Mg3O5H4 in P-3m1 / DFT-HSE06 / calculated minimum vertical gap between the valence and conduction bands: 5.84 eV
Cu2CdGeTe3S in Cm / DFT-HSE06 / calculated minimum vertical gap between the valence and conduction bands: 0.84 eV / mass per unit volume: 5.70 g/cm^3 / energy above the convex hull of competing phases: 24 meV/atom
ZnHgO2 in R-3m / DFT-HSE06 / calculated minimum vertical gap between the valence and conduction bands: 2.32 eV
In2ZnCu2S5 in Cm / DFT-HSE06 / calculated minimum vertical gap between the valence and conduction bands: 1.16 eV
C15H8O2NF3 in Cc / HSE06+D3 / calculated minimum vertical gap between the valence and conduction bands: 4.05 eV / mass per unit volume: 1.58 g/cm^3 / energy above the convex hull of competing phases: 275 meV/atom
Na2CN2 in C2/m / DFT-HSE06 / calculated minimum vertical gap between the valence and conduction bands: 4.76 eV
BeKPO4 in Pna2_1 / DFT-HSE06 / calculated minimum vertical gap between the valence and conduction bands: 7.21 eV
Tl2LaBr5 in Pnma / DFT-HSE06 / calculated minimum vertical gap between the valence and conduction bands: 4.04 eV / calculated E_g (with SOC): 3.69 eV
paraelectric SbSI in Pnma / DFT-HSE06 / calculated minimum vertical gap between the valence and conduction bands: 2.39 eV [expt.: smallest direct gap 1.88 eV (paraelectric, along c, 298 K, E parallel to c, absorption edge)]
K2B12H12 in Fm-3 / DFT-HSE06 / calculated minimum vertical gap between the valence and conduction bands: 6.90 eV
gillardite (Cu3NiO6H6Cl2) / r²SCAN+U+rVV10 / calculated minimum vertical gap between the valence and conduction bands: 2.19 eV
NbBa2O3N in Cmcm / DFT-HSE06 / calculated minimum vertical gap between the valence and conduction bands: 1.51 eV
Sn2TiO6 in P4_2/mnm / DFT-HSE06 / calculated minimum vertical gap between the valence and conduction bands: 3.54 eV / calculated E_g (with SOC): 3.54 eV
Sr2CN2F2 in P-3m1 / DFT-HSE06 / calculated minimum vertical gap between the valence and conduction bands: 5.00 eV
Sn2SeS in Pmc2_1 / DFT-HSE06 / calculated minimum vertical gap between the valence and conduction bands: 1.38 eV / calculated E_g (with SOC): 0.86 eV
WY2O6 in I-42m / DFT-HSE06 / calculated minimum vertical gap between the valence and conduction bands: 5.88 eV